Compound, Symmetry, Case, Method, Result
triclinic ordered CdMnS₀.₅Se₁.₅, P1, "ε = +2.4% along [001], all other strain components zero", r2SCAN, net magnetic moment μ 0.00 μB/atom
rhombohedral InO₆SbSc₂, R3, -, PBEsol, θD^el 467.9 K